According to TPSS, SrZrTeO6 (#149) (at a pressure of 6 GPa) has a hole effective mass (harmonic mean over directions) of 6.336 m₀ and an optical transition energy (median) of 9.106 eV.